Calculated properties

With DFT-PBEsol, we obtain for YMoN2 (Pnma) a shear modulus of 153 GPa and a Young's modulus of 379 GPa. Calculations on AgGaP$_2$S$_6$ (C2, No. 5) with r2SCAN+D4 yield a shear modulus of 18 GPa and a Young's modulus of 46 GPa.